DFT results

wurtzite GaN (space group P63mc), Sc on Ga's site next to a vacancy of Ga, charge -2, spin 1/2, about C1 symmetry, nucleus: Ga with 4 N at 1.92 to 1.95 Å, 1.93 Å from the atom with the most spin by r²SCAN on HSE06 geometries (remark: the isotropic part lacks core polarization; in a test radical the isotropic part was over 25% off the all-electron value) => isotropic hyperfine parameter a(⁶⁹Ga) -98.5 MHz, axial hyperfine coupling constant b of ⁶⁹Ga (with A∥ = a + 2b) 3.05 MHz
beta-Ga2O3 (space group C2/m), lead on the gallium site (PbGa), charge 0, spin 1/2, on the Ga site with 6 O at a mean 2.00 Å, about Cs symmetry, nucleus: Ga with 6 O at 1.92 to 2.10 Å, 5.49 Å from the atom with the most spin, mean of 2 alike by DD-PBE0 on HSE06 geometries (remark: this charge is never the stable one; the isotropic part lacks core polarization) => isotropic hyperfine parameter a(⁶⁹Ga) 13.4 MHz, axial hyperfine coupling constant b of ⁶⁹Ga (with A∥ = a + 2b) 0.18 MHz